When substitutional In in hcp Ag (1-in-36 replacement) is calculated with HSE (remark: doubtful), the DOS within ~0.4 eV of EF is 0.201 states/eV per atom.